We ran r2SCAN+rVV10 on the reaction Si2H6 → SiH2(SiH3)* + H* (opening one of the surface's Si-O bonds) on dried amorphous SiO2 surface exposing strained Si sites (free OH density 1.4 nm⁻²) (surface cell area 1.45 nm²) (remark: one patch of a glass that a learned potential made; the slab has a lower form) and found that its final-state (FS) bond length of the new Si–O bond is 1.66 Å and its final-state (FS) bond length of the new H–Si bond is 1.45 Å.